Simulation summary

orthorhombic ordered Sr₀.₂₅Ba₀.₇₅S (space group Cmmm, #65) by DFT-PBEsol (remark: without LO-TO splitting) => highest optical phonon frequency at Γ 239 cm-1